Relaxed structures from a DFT study of interstitial C at the threading edge (a-type) dislocation in AlN (P63mc)

They can include metastable forms and reference structures, such as a clean host or a free molecule. Learned potentials proposed many of the starting structures, and made any amorphous part.

The defect in the dipole's cell (Al340CN340, charge -1, net moment 1 μB), relaxed in r2SCAN:
681
Lattice="26.4386 0 -0.0002 1.6211 26.9622 -0.0001 0 0 9.9566" pbc="T T T"
Al 17.812 13.817 -0.001
Al 19.338 16.47 0.004
Al 16.44 16.718 0.005
Al 13.491 16.891 0
Al 18.079 19.384 0.014
Al 15.09 19.548 0.008
Al 16.916 22.144 0.007
Al 18.75 24.673 -0.001
Al 20.904 19.01 0.125
Al 20.162 21.966 0.11
N 8.992 9.063 1.824
N 22.219 16.179 1.832
N 25.096 16.385 1.839
N 23.549 18.987 1.786
N 26.364 19.314 1.833
N 18.893 0.204 1.902
N 22.167 0.152 1.894
N 25.47 0.25 1.89
N 2.358 0.42 1.891
N 15.561 0.397 1.904
N 5.678 0.594 1.896
N 12.25 0.581 1.904
N 8.965 0.672 1.902
N 20.554 2.824 1.896
N 23.789 2.827 1.893
N 0.624 2.928 1.893
N 17.304 2.913 1.901
N 3.939 3.097 1.896
N 13.997 3.097 1.904
N 7.298 3.306 1.901
N 10.646 3.31 1.905
N 18.998 5.523 1.897
N 22.178 5.477 1.892
N 25.366 5.513 1.891
N 2.152 5.637 1.896
N 15.79 5.65 1.904
N 5.446 5.854 1.905
N 12.503 5.875 1.912
N 8.979 6.253 1.935
N 20.659 8.186 1.887
N 23.724 8.174 1.883
N 17.617 8.293 1.891
N 26.779 8.262 1.881
N 3.342 8.45 1.879
N 14.633 8.484 1.888
N 6.221 8.739 1.858
N 11.766 8.767 1.862
N 22.2 10.872 1.877
N 25.189 10.919 1.871
N 19.219 10.959 1.884
N 1.697 11.105 1.873
N 16.285 11.16 1.889
N 4.601 11.359 1.87
N 13.384 11.394 1.88
N 7.494 11.616 1.86
N 10.488 11.628 1.863
N 20.73 13.603 1.875
N 23.688 13.564 1.858
N 17.826 13.839 1.892
N 26.606 13.759 1.863
N 3.073 14.011 1.869
N 14.914 14.059 1.888
N 5.998 14.229 1.869
N 8.991 14.31 1.872
N 11.985 14.25 1.879
N 19.354 16.502 1.898
N 1.544 16.669 1.859
N 16.443 16.733 1.896
N 4.485 16.871 1.868
N 13.495 16.904 1.888
N 7.48 16.98 1.875
N 10.498 16.99 1.881
N 18.062 19.385 1.902
N 2.882 19.504 1.861
N 5.913 19.627 1.874
N 15.079 19.553 1.898
N 8.98 19.678 1.883
N 12.045 19.652 1.89
N 24.079 21.791 1.865
N 27.397 22.042 1.871
N 16.872 22.138 1.908
N 4.185 22.209 1.878
N 7.375 22.31 1.886
N 10.545 22.334 1.893
N 13.706 22.275 1.9
N 22.13 24.422 1.902
N 25.506 24.524 1.883
N 2.41 24.717 1.883
N 18.729 24.676 1.91
N 15.439 24.842 1.906
N 5.703 24.879 1.888
N 8.955 24.971 1.894
N 12.188 24.959 1.9
N 20.962 19.097 1.996
N 20.018 21.983 1.966
Al 22.49 20.507 2.334
Al 25.038 18.17 2.414
Al 25.833 21.051 2.425
Al 23.842 23.591 2.437
Al 27.226 23.82 2.449
Al 18.917 2.008 2.476
Al 22.168 1.958 2.472
Al 25.441 2.046 2.471
Al 2.312 2.209 2.473
Al 15.616 2.186 2.481
Al 5.648 2.394 2.475
Al 12.292 2.384 2.481
Al 8.973 2.484 2.478
Al 20.578 4.62 2.479
Al 23.776 4.623 2.476
Al 0.563 4.718 2.477
Al 17.369 4.709 2.482
Al 3.836 4.883 2.48
Al 14.107 4.885 2.486
Al 7.194 5.094 2.502
Al 10.753 5.101 2.504
Al 19.104 7.318 2.485
Al 22.187 7.271 2.481
Al 25.278 7.308 2.479
Al 1.91 7.426 2.482
Al 16.053 7.443 2.49
Al 4.911 7.619 2.485
Al 13.068 7.639 2.491
Al 7.743 7.925 2.492
Al 10.254 7.944 2.498
Al 20.686 9.977 2.484
Al 23.707 9.964 2.478
Al 17.694 10.09 2.488
Al 26.715 10.055 2.477
Al 3.232 10.248 2.476
Al 14.755 10.285 2.487
Al 6.133 10.515 2.475
Al 11.858 10.541 2.481
Al 8.994 10.762 2.476
Al 19.22 12.745 2.488
Al 22.2 12.651 2.477
Al 25.194 12.7 2.47
Al 1.69 12.901 2.469
Al 16.305 12.962 2.489
Al 4.598 13.149 2.472
Al 13.394 13.184 2.485
Al 7.512 13.368 2.479
Al 10.475 13.379 2.483
Al 23.703 15.325 2.46
Al 20.714 15.372 2.484
Al 26.613 15.548 2.457
Al 17.834 15.641 2.496
Al 3.071 15.807 2.465
Al 14.922 15.856 2.49
Al 6.008 16.005 2.474
Al 11.978 16.026 2.486
Al 8.992 16.081 2.481
Al 22.227 17.891 2.47
Al 19.433 18.307 2.535
Al 1.456 18.466 2.452
Al 16.528 18.535 2.494
Al 4.427 18.657 2.466
Al 13.54 18.691 2.488
Al 7.458 18.761 2.474
Al 10.508 18.772 2.482
Al 18.443 21.169 2.467
Al 2.622 21.277 2.451
Al 15.26 21.339 2.481
Al 5.807 21.409 2.465
Al 12.113 21.439 2.48
Al 8.966 21.463 2.474
Al 20.35 23.691 2.473
Al 17.05 23.92 2.476
Al 4.093 23.992 2.461
Al 7.347 24.099 2.47
Al 10.569 24.124 2.476
Al 13.789 24.064 2.48
Al 22.141 26.25 2.465
Al 25.455 26.324 2.463
Al 2.35 26.503 2.465
Al 18.806 26.452 2.475
Al 15.495 26.634 2.479
Al 5.67 26.671 2.469
Al 8.956 26.769 2.474
Al 12.213 26.757 2.478
N 7.711 7.839 4.345
N 10.284 7.849 4.349
N 8.996 10.731 4.333
N 23.716 15.293 4.336
N 26.634 15.519 4.341
N 22.229 17.836 4.32
N 25.07 18.124 4.285
N 1.467 18.444 4.343
N 22.608 20.552 4.329
N 18.914 2.036 4.389
N 22.17 1.984 4.384
N 25.445 2.073 4.381
N 2.315 2.24 4.382
N 15.612 2.217 4.392
N 5.653 2.423 4.39
N 12.286 2.412 4.396
N 8.972 2.508 4.394
N 20.579 4.635 4.383
N 23.777 4.639 4.38
N 0.561 4.737 4.38
N 17.371 4.726 4.388
N 3.833 4.905 4.385
N 14.11 4.906 4.393
N 7.211 5.128 4.395
N 10.736 5.133 4.399
N 19.108 7.316 4.377
N 22.188 7.272 4.374
N 25.275 7.308 4.371
N 1.898 7.419 4.369
N 16.067 7.433 4.377
N 4.882 7.595 4.363
N 13.101 7.612 4.371
N 20.683 9.966 4.372
N 23.709 9.954 4.366
N 26.722 10.039 4.363
N 17.688 10.072 4.376
N 3.24 10.226 4.364
N 14.751 10.264 4.376
N 6.138 10.487 4.356
N 11.855 10.511 4.362
N 22.199 12.633 4.362
N 19.205 12.723 4.373
N 25.208 12.678 4.354
N 1.71 12.876 4.357
N 16.293 12.941 4.38
N 4.616 13.125 4.36
N 13.381 13.161 4.373
N 7.523 13.347 4.354
N 10.47 13.357 4.359
N 20.699 15.34 4.362
N 17.83 15.624 4.387
N 3.089 15.783 4.355
N 14.914 15.835 4.381
N 6.019 15.989 4.36
N 11.971 16.01 4.372
N 8.993 16.068 4.365
N 19.451 18.298 4.416
N 16.533 18.517 4.393
N 4.433 18.647 4.359
N 13.539 18.68 4.383
N 7.46 18.756 4.368
N 10.507 18.766 4.375
N 25.833 21.053 4.35
N 18.406 21.156 4.395
N 2.618 21.284 4.365
N 15.256 21.34 4.395
N 5.805 21.417 4.372
N 12.112 21.443 4.386
N 8.965 21.47 4.379
N 23.842 23.626 4.363
N 20.366 23.774 4.396
N 27.226 23.847 4.366
N 17.044 23.947 4.4
N 4.094 24.016 4.373
N 7.349 24.118 4.38
N 10.568 24.14 4.385
N 13.786 24.081 4.392
N 22.141 26.286 4.39
N 25.458 26.355 4.379
N 2.354 26.535 4.377
N 18.803 26.495 4.392
N 5.674 26.7 4.382
N 15.488 26.665 4.395
N 8.957 26.793 4.386
N 12.21 26.78 4.391
Al 5.434 5.862 4.941
Al 12.52 5.88 4.945
Al 8.987 6.307 4.864
Al 8.993 9.004 4.946
Al 25.102 16.369 4.936
Al 1.551 16.649 4.948
Al 23.552 18.939 4.887
Al 26.338 19.287 4.934
Al 24.033 21.786 4.875
Al 27.375 22.051 4.934
Al 25.492 24.538 4.942
Al 18.89 0.226 4.964
Al 22.164 0.172 4.956
Al 25.468 0.273 4.954
Al 2.357 0.447 4.957
Al 15.563 0.42 4.971
Al 5.679 0.617 4.96
Al 12.252 0.6 4.967
Al 8.967 0.689 4.963
Al 20.554 2.839 4.963
Al 23.789 2.845 4.96
Al 17.305 2.932 4.966
Al 0.622 2.95 4.958
Al 3.938 3.122 4.958
Al 14 3.118 4.966
Al 7.299 3.332 4.955
Al 10.648 3.332 4.958
Al 19.003 5.531 4.965
Al 22.178 5.486 4.964
Al 25.361 5.524 4.96
Al 2.142 5.648 4.956
Al 15.802 5.658 4.963
Al 20.66 8.184 4.97
Al 23.723 8.174 4.966
Al 17.621 8.286 4.972
Al 26.777 8.258 4.964
Al 3.336 8.437 4.964
Al 14.642 8.468 4.973
Al 6.225 8.705 4.957
Al 11.763 8.73 4.963
Al 19.213 10.948 4.975
Al 22.199 10.865 4.97
Al 25.195 10.909 4.965
Al 1.707 11.089 4.962
Al 16.279 11.144 4.975
Al 4.613 11.338 4.962
Al 13.374 11.372 4.972
Al 7.507 11.588 4.963
Al 10.479 11.6 4.967
Al 20.722 13.59 4.976
Al 23.695 13.551 4.963
Al 26.62 13.742 4.954
Al 17.819 13.828 4.978
Al 3.088 13.991 4.957
Al 14.903 14.041 4.977
Al 6.012 14.21 4.963
Al 11.975 14.232 4.973
Al 8.993 14.296 4.967
Al 22.223 16.161 4.972
Al 19.368 16.496 4.992
Al 16.445 16.72 4.986
Al 4.491 16.857 4.959
Al 13.494 16.889 4.98
Al 7.483 16.97 4.966
Al 10.498 16.98 4.972
Al 21.053 19.094 4.962
Al 18.091 19.38 5.016
Al 2.868 19.494 4.953
Al 15.096 19.544 4.987
Al 5.909 19.624 4.962
Al 12.052 19.648 4.977
Al 8.981 19.677 4.969
Al 16.879 22.149 4.993
Al 19.902 22.091 5.043
Al 4.175 22.221 4.953
Al 7.373 22.321 4.963
Al 10.549 22.341 4.97
Al 13.716 22.281 4.978
Al 22.126 24.45 4.961
Al 2.402 24.739 4.951
Al 18.73 24.708 4.986
Al 5.701 24.9 4.958
Al 15.444 24.859 4.974
Al 8.957 24.987 4.964
Al 12.192 24.973 4.969
N 23.616 18.94 6.743
N 6.221 8.739 6.836
N 11.766 8.767 6.841
N 8.992 9.063 6.803
N 4.601 11.359 6.848
N 7.495 11.616 6.838
N 10.488 11.628 6.841
N 23.689 13.568 6.838
N 26.61 13.753 6.84
N 3.074 14.01 6.847
N 5.999 14.229 6.847
N 22.225 16.196 6.827
N 25.109 16.373 6.814
N 1.549 16.667 6.838
N 4.487 16.871 6.846
N 21.042 19.221 6.833
N 26.381 19.31 6.817
N 2.89 19.505 6.839
N 24.092 21.794 6.783
N 20.017 21.998 6.829
N 27.403 22.045 6.837
N 18.894 0.202 6.881
N 22.167 0.151 6.872
N 25.47 0.249 6.867
N 2.358 0.42 6.869
N 15.562 0.396 6.883
N 5.678 0.594 6.874
N 12.251 0.581 6.882
N 8.966 0.671 6.88
N 20.554 2.824 6.874
N 23.789 2.826 6.871
N 0.623 2.927 6.871
N 17.305 2.913 6.88
N 3.94 3.097 6.874
N 13.997 3.097 6.882
N 7.298 3.306 6.88
N 10.646 3.31 6.883
N 18.998 5.523 6.875
N 22.178 5.477 6.87
N 25.365 5.513 6.87
N 2.152 5.636 6.874
N 15.79 5.65 6.882
N 5.446 5.854 6.883
N 12.504 5.875 6.89
N 8.979 6.253 6.914
N 20.659 8.187 6.866
N 23.724 8.175 6.862
N 17.618 8.295 6.869
N 26.779 8.262 6.86
N 3.342 8.449 6.857
N 14.634 8.485 6.866
N 22.2 10.874 6.855
N 25.189 10.92 6.85
N 19.221 10.963 6.863
N 1.698 11.103 6.851
N 16.288 11.164 6.867
N 13.385 11.395 6.858
N 20.733 13.611 6.853
N 17.833 13.851 6.869
N 14.916 14.062 6.866
N 8.992 14.31 6.85
N 11.987 14.251 6.857
N 19.379 16.535 6.877
N 16.451 16.739 6.874
N 13.5 16.904 6.867
N 7.482 16.98 6.853
N 10.5 16.99 6.86
N 18.081 19.404 6.891
N 5.917 19.627 6.852
N 15.091 19.553 6.875
N 8.982 19.678 6.861
N 12.05 19.652 6.868
N 16.88 22.139 6.89
N 4.188 22.211 6.854
N 7.377 22.311 6.864
N 10.547 22.333 6.871
N 13.71 22.274 6.879
N 22.138 24.416 6.883
N 25.507 24.519 6.859
N 2.411 24.717 6.86
N 18.73 24.675 6.889
N 15.438 24.842 6.882
N 5.703 24.88 6.866
N 8.955 24.971 6.872
N 12.188 24.959 6.878
Al 22.728 20.491 7.275
Al 25.441 2.046 7.449
Al 25.194 12.701 7.449
Al 1.692 12.898 7.448
Al 23.709 15.331 7.442
Al 26.622 15.539 7.436
Al 3.075 15.805 7.444
Al 22.231 17.932 7.423
Al 25.077 18.144 7.413
Al 1.473 18.465 7.432
Al 4.434 18.657 7.444
Al 25.86 21.056 7.389
Al 2.628 21.279 7.425
Al 5.809 21.409 7.442
Al 23.857 23.585 7.415
Al 27.23 23.821 7.426
Al 4.094 23.993 7.439
Al 7.348 24.099 7.448
Al 22.143 26.249 7.45
Al 25.456 26.323 7.437
Al 2.35 26.503 7.442
Al 5.67 26.671 7.447
Al 18.917 2.007 7.456
Al 22.168 1.958 7.451
Al 2.312 2.209 7.451
Al 15.616 2.185 7.46
Al 5.648 2.394 7.453
Al 12.292 2.384 7.46
Al 8.973 2.484 7.457
Al 20.578 4.62 7.457
Al 23.776 4.622 7.455
Al 0.563 4.718 7.455
Al 17.369 4.709 7.461
Al 3.836 4.883 7.458
Al 14.107 4.885 7.465
Al 7.194 5.094 7.48
Al 10.753 5.101 7.482
Al 19.104 7.319 7.464
Al 22.187 7.271 7.459
Al 25.278 7.308 7.458
Al 1.91 7.426 7.46
Al 16.053 7.444 7.468
Al 4.912 7.618 7.463
Al 13.069 7.639 7.469
Al 7.743 7.925 7.47
Al 10.254 7.944 7.476
Al 20.687 9.979 7.462
Al 23.707 9.964 7.457
Al 17.695 10.092 7.466
Al 26.715 10.055 7.455
Al 3.232 10.246 7.454
Al 14.757 10.288 7.464
Al 6.133 10.515 7.453
Al 11.859 10.542 7.459
Al 8.995 10.762 7.455
Al 22.201 12.654 7.456
Al 19.223 12.751 7.466
Al 16.31 12.969 7.466
Al 4.6 13.148 7.45
Al 13.396 13.185 7.463
Al 7.513 13.368 7.457
Al 10.477 13.379 7.461
Al 20.719 15.382 7.466
Al 17.85 15.66 7.47
Al 14.929 15.859 7.469
Al 6.01 16.004 7.453
Al 11.981 16.027 7.464
Al 8.994 16.081 7.459
Al 19.503 18.37 7.473
Al 16.545 18.538 7.479
Al 13.548 18.692 7.466
Al 7.461 18.761 7.453
Al 10.511 18.772 7.46
Al 18.464 21.179 7.483
Al 15.266 21.338 7.468
Al 12.115 21.438 7.459
Al 8.968 21.463 7.452
Al 20.362 23.682 7.469
Al 17.047 23.923 7.462
Al 10.569 24.123 7.455
Al 13.79 24.063 7.459
Al 18.808 26.45 7.465
Al 15.495 26.634 7.459
Al 8.956 26.769 7.452
Al 12.214 26.757 7.456
N 22.998 20.649 9.165
N 25.275 7.308 9.349
N 1.898 7.42 9.347
N 4.882 7.595 9.342
N 13.1 7.611 9.349
N 7.711 7.839 9.324
N 10.284 7.849 9.327
N 20.683 9.966 9.35
N 23.709 9.955 9.344
N 26.721 10.041 9.342
N 3.239 10.227 9.342
N 6.138 10.487 9.334
N 11.854 10.51 9.34
N 8.996 10.731 9.312
N 22.198 12.635 9.34
N 25.205 12.683 9.332
N 1.709 12.876 9.336
N 4.616 13.125 9.338
N 7.523 13.347 9.332
N 10.469 13.357 9.337
N 20.696 15.342 9.341
N 23.71 15.307 9.315
N 26.634 15.519 9.321
N 3.089 15.783 9.333
N 6.019 15.988 9.338
N 8.993 16.068 9.343
N 22.183 17.894 9.287
N 25.064 18.125 9.285
N 1.47 18.444 9.321
N 4.435 18.646 9.338
N 7.461 18.756 9.346
N 25.905 21.076 9.322
N 2.638 21.286 9.341
N 23.884 23.651 9.345
N 27.24 23.856 9.345
N 18.914 2.033 9.368
N 22.17 1.985 9.362
N 25.447 2.078 9.358
N 2.316 2.242 9.36
N 15.613 2.214 9.371
N 5.653 2.424 9.368
N 12.286 2.411 9.375
N 8.972 2.508 9.372
N 20.579 4.634 9.361
N 23.777 4.639 9.358
N 0.562 4.739 9.358
N 17.372 4.725 9.366
N 3.834 4.906 9.363
N 14.11 4.905 9.371
N 7.212 5.129 9.373
N 10.737 5.133 9.378
N 19.109 7.316 9.356
N 22.188 7.272 9.353
N 16.067 7.432 9.356
N 17.687 10.071 9.354
N 14.749 10.262 9.354
N 19.206 12.722 9.351
N 16.288 12.934 9.356
N 13.38 13.16 9.351
N 17.811 15.604 9.359
N 14.909 15.834 9.359
N 11.969 16.01 9.35
N 19.393 18.242 9.359
N 16.516 18.515 9.37
N 13.535 18.681 9.361
N 10.506 18.766 9.353
N 18.442 21.168 9.397
N 15.263 21.342 9.376
N 5.81 21.418 9.35
N 12.114 21.444 9.365
N 8.967 21.47 9.357
N 20.362 23.77 9.382
N 17.041 23.949 9.378
N 4.098 24.018 9.352
N 7.35 24.118 9.358
N 10.568 24.14 9.364
N 13.786 24.082 9.371
N 22.145 26.285 9.369
N 25.467 26.37 9.353
N 2.358 26.541 9.355
N 18.803 26.485 9.375
N 5.676 26.701 9.36
N 15.488 26.663 9.373
N 8.958 26.793 9.365
N 12.21 26.781 9.369
Al 8.987 6.307 9.842
C 21.677 20.789 9.771
Al 18.889 0.219 9.941
Al 22.165 0.172 9.934
Al 25.473 0.281 9.933
Al 2.359 0.45 9.936
Al 15.566 0.413 9.948
Al 5.68 0.618 9.939
Al 12.253 0.599 9.945
Al 8.968 0.689 9.941
Al 20.553 2.838 9.941
Al 23.789 2.845 9.938
Al 17.305 2.929 9.943
Al 0.623 2.953 9.937
Al 3.939 3.124 9.937
Al 14.001 3.116 9.944
Al 7.3 3.332 9.933
Al 10.648 3.331 9.936
Al 19.003 5.53 9.944
Al 22.178 5.486 9.942
Al 25.361 5.525 9.938
Al 2.142 5.649 9.934
Al 15.802 5.657 9.941
Al 5.434 5.863 9.919
Al 12.521 5.879 9.924
Al 20.66 8.184 9.948
Al 23.723 8.174 9.944
Al 26.776 8.259 9.942
Al 3.336 8.437 9.943
Al 6.225 8.706 9.935
Al 11.763 8.729 9.941
Al 8.993 9.004 9.924
Al 22.199 10.866 9.948
Al 25.194 10.912 9.942
Al 1.707 11.089 9.94
Al 4.613 11.338 9.94
Al 13.374 11.371 9.95
Al 7.507 11.588 9.942
Al 10.479 11.6 9.945
Al 23.691 13.561 9.94
Al 26.619 13.742 9.934
Al 3.088 13.991 9.936
Al 6.012 14.21 9.942
Al 8.993 14.296 9.945
Al 22.214 16.194 9.931
Al 25.103 16.369 9.921
Al 1.551 16.65 9.926
Al 4.491 16.856 9.938
Al 7.483 16.97 9.945
Al 23.537 18.949 9.884
Al 26.343 19.296 9.91
Al 2.872 19.495 9.932
Al 5.91 19.624 9.941
Al 8.98 19.677 9.948
Al 24.203 21.861 9.916
Al 27.413 22.061 9.921
Al 4.185 22.223 9.933
Al 7.376 22.321 9.941
Al 10.55 22.342 9.948
Al 22.12 24.434 9.934
Al 25.511 24.566 9.922
Al 2.41 24.746 9.93
Al 5.704 24.902 9.937
Al 8.958 24.988 9.942
Al 12.193 24.973 9.947
Al 17.621 8.285 9.95
Al 14.641 8.467 9.951
Al 19.213 10.947 9.953
Al 16.277 11.14 9.953
Al 20.723 13.592 9.954
Al 14.902 14.04 9.954
Al 11.975 14.232 9.951
Al 10.497 16.981 9.95
Al 12.05 19.649 9.955
Al 13.722 22.282 9.955
Al 15.448 24.855 9.953
